## trigonal Ba2SrSb2 in P-3m1, trigonal, Bi substituting for Sb, site fraction 1/12
HSE06 results
remark: doubtful: it includes the strain energy of another functional's geometry
substitution energy E_sub: 0.3 eV